DFT results

## AuBaSn3 (space group I4mm)
r²SCAN results
vibrational free energy (50 K): 15 meV/atom
vibrational free energy (100 K): 7 meV/atom
vibrational free energy (200 K): -26 meV/atom
vibrational free energy (298 K): -70 meV/atom
vibrational free energy (600 K): -251 meV/atom
vibrational free energy (1000 K): -551 meV/atom

## TmIr3B2 (space group P6/mmm)
r²SCAN + spin-orbit coupling results
remark: The undoped crystal's own electrons and holes change the coefficient by 10 μV/K or more up to 10²¹ per cm³ at 300 K, up to 10²¹ at 600 K and up to 10²¹ at 900 K, and the second set's often at heavier doping and lower temperature too. Those values, of which some even have their sign reversed, hang on the overlap, and on giving electrons and holes the same relaxation time. r2SCAN can close a real gap. In the DFT code and without spin-orbit coupling, HSE06 gives these bands no gap
undoped conductivity over relaxation time (300 K): 350 ×10¹⁸ per Ω m s
undoped conductivity over relaxation time (600 K): 360 ×10¹⁸ per Ω m s
undoped conductivity over relaxation time (900 K): 360 ×10¹⁸ per Ω m s

## LiMoS2 (space group P-1)
r²SCAN + spin-orbit coupling results
remark: The undoped crystal's own electrons and holes change the coefficient by 10 μV/K or more up to 10¹⁹ per cm³ at 900 K, and the second set's often at heavier doping and lower temperature too. Those values hang on the gap, and on giving electrons and holes the same relaxation time. r2SCAN usually makes a gap too narrow. HSE06 gives these bands a gap of 1.59 eV
undoped conductivity over relaxation time (best conducting, 600 K): 0.00047 ×10¹⁸ per Ω m s
undoped conductivity over relaxation time (best conducting, 900 K): 0.027 ×10¹⁸ per Ω m s
undoped conductivity over relaxation time (second, 600 K): 0.00020 ×10¹⁸ per Ω m s
undoped conductivity over relaxation time (second, 900 K): 0.011 ×10¹⁸ per Ω m s
undoped conductivity over relaxation time (third, 600 K): 7.6e-05 ×10¹⁸ per Ω m s
undoped conductivity over relaxation time (third, 900 K): 0.0046 ×10¹⁸ per Ω m s

## Cr2GaO8Rb (space group C2/m)
r²SCAN results
rms displacement along one axis at 298 K (Rb): 0.152 Å
rms displacement along one axis at 298 K (Ga): 0.096 Å
rms displacement along one axis at 298 K (Cr): 0.094 Å
rms displacement along one axis at 298 K (O): 0.128 Å

## Al2Au2Sr (space group P4/nmm)
PBEsol + spin-orbit coupling results
plasma energy: 4.5 eV
root mean square Fermi speed: 0.59 ×10⁶ m/s
states of both spins at Fermi level: 0.46 per eV per atom
electron phonon coupling lambda: 0.51
transport electron phonon coupling: 0.53
phonon energy below which half of the transport coupling lies: 7.6 meV

## SrP2 (space group P21/c), at 300 K
r²SCAN results
frequency below which heat is carried (50%): 39 cm-1
frequency below which heat is carried (90%): 103 cm-1

## O3-sodium ferrite, at 600 K
r²SCAN+U results
lattice thermal conductivity (a): 6.2 W/(m K)
lattice thermal conductivity (b): 6.2 W/(m K)
lattice thermal conductivity (c): 3.5 W/(m K)

## Ag2O5Te (space group Cc), at 300 K
r²SCAN results
frequency below which heat is carried (50%): 51 cm-1
frequency below which heat is carried (90%): 231 cm-1

## CaGeO8P2 (space group C2/m)
r²SCAN results
electronic permittivity: 2.87
refractive index: 1.69
birefringence: 0.025
reflectance below the gap: 0.066
electronic polarisability: 12.7 Å³ per formula unit
highest polar longitudinal frequency: 1238 cm-1

## As2Ca2Sr (space group P-3m1), holes
HSE06 + spin-orbit coupling results
Seebeck coefficient at 300 K (doping 1e+18 per cm³): 497 μV/K
Seebeck coefficient at 300 K (doping 1e+19 per cm³): 302 μV/K
Seebeck coefficient at 300 K (doping 1e+20 per cm³): 128 μV/K
Seebeck coefficient at 300 K (doping 1e+21 per cm³): 42 μV/K

## Ga5O14TiY3 (space group P321), holes
HSE06 + spin-orbit coupling results
Seebeck coefficient at 900 K (doping 1e+18 per cm³): 799 μV/K
Seebeck coefficient at 900 K (doping 1e+19 per cm³): 600 μV/K
Seebeck coefficient at 900 K (doping 1e+20 per cm³): 403 μV/K
Seebeck coefficient at 900 K (doping 1e+21 per cm³): 211 μV/K

## disodium tellurate (Na2TeO4) (space group Pbcn), at 300 K
r²SCAN results
cubic forces at classical thermal displacements percent of harmonic: 16
four phonon percent of heat carrying phonons scattering: 20
tunnelling percent of conductivity: 26